When the Au_Si-In_Si associate in Si (global-minimum configuration found for each charge state) is calculated with HSE, the change in formation energy at a hydrostatic volume change of -1.5% (charge -1, Fermi level at the valence band top) is 130 meV, the change in formation energy at a hydrostatic volume change of +1.5% (charge -1, Fermi level at the valence band top) is -130 meV, the change in formation energy at -2% biaxial strain in the (001) plane in the most favourable orientation (charge -1, Fermi level at the valence band top) is -21 meV, the change in formation energy at +2% biaxial strain in the (001) plane in the most favourable orientation (charge -1, Fermi level at the valence band top) is -497 meV, the change in formation energy at -1% strain under uniaxial stress along [110] in the most favourable orientation (charge -1, Fermi level at the valence band top) is -96 meV and the change in formation energy at +1% strain under uniaxial stress along [110] in the most favourable orientation (charge -1, Fermi level at the valence band top) is -190 meV. We ran HSE06 on r²SCAN geometries on a Ga atom (bonded to 4 O; 3.14 Å from the defect) at an O vacancy holding one H (charge -1; as H on metal; the missing O was bonded to 1 In and 2 Ga; nearest metals Ga at 1.7 Å, In at 1.9 Å, Ga at 2.1 Å, Ga at 3.1 Å and Ga at 3.6 Å) in amorphous oxide of In and Ga in the atomic ratio 1:5 (remark: such values missed their lab check; a learned potential made the glass; metals trap two of the electrons, and in HSE06 such forms are almost never as stable as charge +1; the sign means little, as η is near 1) and found that its quadrupole coupling C_Q of ⁷¹Ga is -17.8 MHz. When CFO(ads) on Ir(100) is calculated with rev-vdW-DF2 (remark: this method missed its lab check), the formation energy (against H2O(g), CH4(g), HF(g) and H2(g)) is 1.25 eV. We ran HSE06 on r²SCAN geometries on interstitial N at the Si core of the vacancy-type Frank partial dislocation in SiC in No. 186 (4H polytype, b = 1/4[0001], line direction ⟨11-20⟩, fault plane (0001), lowest-energy core found, one defect every 12.3 Å along the line) (remark: not checked against measurements) and found that its most stable charge state (at the core, Fermi level at mid-gap) is 0.00 e, its most stable charge state (in the bulk, Fermi level at mid-gap) is 0.00 e, its transition level above the bulk valence band (+1/0, at the core) is 1.41 eV, its transition level above the bulk valence band (0/-1, at the core) is 1.99 eV, its transition level above the bulk valence band (+3/+1, in the bulk) is 0.67 eV and its transition level above the bulk valence band (+1/0, in the bulk) is 0.92 eV. When a surface Al atom (bonded to 8 Al, and to N of the adsorbate; 0.1 Å above the adsorbate-free surface's top heavy atom; one of 2 alike) beside intact adsorbed NO on adsorbate-free Al(111) (surface coverage 0.91 nm⁻²) is calculated with r²SCAN ΔSCF on r²SCAN+rVV10 geometries (remark: its lab check passed, but had no case like this; at best metastable, as a reacted form is lower), the core-level Al 2p3/2 binding energy (from the Fermi level, calibrated to one measured line) is 72.75 eV, the core-level Al 2p3/2 binding-energy shift (relative to the substrate's own line) is 0.10 eV, the initial-state part of the Al 2p3/2 shift (relative to the substrate's own line) is -0.04 eV and the final-state (screening) part of the Al 2p3/2 shift (relative to the substrate's own line) is 0.14 eV. When the reaction ZrBr3* + F* → Zr vacancy + ZrFBr3(g) at a top Zr atom (originally bonded to 6 F) on a-ZrF4 (1.39 nm^2 surface supercell) is calculated with HSE06-D3(BJ)//r²SCAN+rVV10 (remark: not checked against measurements; a state may be metastable; one site of one small amorphous model), the desorption energy of the etch product is 1.82 eV. When an O atom (bonded to 2 Si at 1.62 to 1.65 Å with an angle of 132°; 3.1 Å from the defect's centre; 1.5 Å into the amorphous SiO2 from the interface) at a Si dangling bond (backed by two Si and one Ge, a centre of the Pb family) (charge 0; spin moment 1 μB; 0.9 Å into the Si0.5Ge0.5 from the interface) in a stack of SiO2 on Si0.5Ge0.5(001) strained to Si is calculated with HSE (remark: one small model of the interface; the alloy is an ordered stand-in), the intrinsic-atomic-orbital (IAO) charge of O (ground state) is -0.91 e. When the removal of one surface atom as AuF3(g) on clean Au(100) surface after uptake of 17.8 F atoms/nm² (1.34 nm^2 surface supercell) is calculated with RPBE//r²SCAN+rVV10 (remark: not checked against measurements; a rebuilt layer, which a real surface needn't reach; an upper bound), the removal energy (at the easiest site found, with any ligands taken from the surface) is 0.55 eV. When the aqueous conversion of [Ce(C6H6O7)(H2O)6]⁺ (capped square antiprismatic, doublet, ligand bound by 1 alcohol OH and 2 carboxyl O, protonated at carboxyl O and coordinated alcohol O) to [Ce(C6H6O7)(H2O)5]⁺ (dodecahedral, doublet, ligand bound by 1 alcohol OH and 2 carboxyl O, protonated at carboxyl O and coordinated alcohol O) (balanced by liquid water; ligand, in any protonation state: citrate) is calculated with PBE0-D3(BJ)/SMD//B3LYP-D4 with no outer waters (remark: not checked against measurements), the standard Gibbs energy change at 25 °C is -7.8 kJ/mol. We ran HSE on the point defect Lu_Hf in ferroelectric orthorhombic HfO2 (charge 0, spin 1/2, about C1 symmetry, nucleus: Hf with 7 O at 2.03 to 2.21 Å, 2.18 Å from the atom with the most spin) (remark: a lower, rearranged state exists; the defect's images may have set the spin's place; the electron may be partly the host's own; the isotropic part lacks core polarization) and found that its principal ¹⁷⁷Hf hyperfine value (smallest in size) is -21.8 MHz, its principal ¹⁷⁷Hf hyperfine value (middle in size) is -23.4 MHz and its principal ¹⁷⁷Hf hyperfine value (largest in size) is -24.8 MHz. We ran rev-vdW-DF2 on Al(CH3CH(CH2)CH3)3 adsorbed on Al/Sc-terminated Al3Sc(111) precovered with 2.0 acac per nm² (2.03 nm² cell, acac: acetylacetonate) and found that its shortest bond from adsorbate Al to surface Al is 2.94 Å, its shortest bond from adsorbate Al to surface Sc is 3.35 Å, its longest Al-C bond length within the adsorbate is 2.05 Å and its longest C-C bond length within the adsorbate is 1.56 Å. When As on Ga's site next to Be on Ga's site in zinc-blende GaAs in F-43m (charge 0, spin 1/2, about Cs symmetry, nucleus: As with 3 Ga at 2.48 to 2.49 Å and 1 As at 2.52 Å, 4.13 Å from the atom with the most spin, mean of 2 alike) is calculated with PBEsol on HSE06 geometries, the quadrupole coupling eQVzz/h of ⁷⁵As is 119 MHz and the net spin on the atom (in its Voronoi cell) is 0.113 electrons. When W_5/TiO2(110) (rutile, clean surface) (lowest-energy structure found, unreacted with the surface) is calculated with GGA-PBEsol (remark: the same calculation in r2SCAN+rVV10 missed its lab check; rests on an intact structure that is metastable against reacting with the surface; depends on the slab's thickness), the binding energy per atom against isolated adatoms (positive if bound) is 2.16 eV, the energy to detach one atom as an isolated adatom is 3.63 eV and the energy to split into adsorbed clusters of 3 and 2 atoms is 4.83 eV. We ran r²SCAN ΔSCF on r²SCAN+rVV10 geometries on a C atom (bonded to 3 H and Si; one of 3 alike) of intact adsorbed SiMe3(NMe2) on bare zinc-blende ZnS(110) (surface coverage 0.82 nm⁻²) (remark: not checked against measurements) and found that its core-level C 1s binding-energy shift (relative to C bonded to 3 H and Si in gaseous SiMe3(NMe2)) is 0.10 eV, its initial-state part of the C 1s shift (relative to C bonded to 3 H and Si in gaseous SiMe3(NMe2)) is 1.15 eV and its final-state (screening) part of the C 1s shift (relative to C bonded to 3 H and Si in gaseous SiMe3(NMe2)) is -1.05 eV. When Mn on Nb's site at the 1/2⟨111⟩ 71° mixed dislocation in Nb in Im-3m (Burgers vector 1/2⟨111⟩, line along ⟨111⟩, glide plane (110), one defect per 8.5 Å of line) is calculated with GGA-PBEsol (remark: the same calculation in r2SCAN missed its lab check in other metals), the binding energy to the dislocation (positive if they attract) is 0.68 eV. We ran DD-PBE0 on HSE06 geometries on the S_N-V_Ga associate in GaN (charge -1, spin 1/2, about C1 symmetry, nucleus: Ga with 4 N at 1.93 to 1.96 Å, 1.93 Å from the atom with the most spin) (remark: the isotropic part lacks core polarization) and found that its isotropic ⁶⁹Ga hyperfine coupling a is -97.0 MHz and its axial ⁶⁹Ga hyperfine coupling b (A∥ = a + 2b) is 0.97 MHz.